formula, case, theory, remark, quadrupole coupling C_Q of ¹⁷O [MHz]
amorphous 2:1:3 indium-gallium-zinc oxide, "O atom (bonded to 1 In and 3 Zn; to 4 Zn without the defect; 2.71 Å from the defect) at an O vacancy holding one H (charge +1; as H on metal; the missing O was bonded to 1 Ga and 2 Zn; nearest metals Ga at 1.8 Å, Zn at 1.9 Å, Zn at 2.1 Å, Zn at 2.9 Å and Ga at 3.3 Å)", LAK on r²SCAN geometries, such values missed their lab check; a learned potential made the glass, 1.29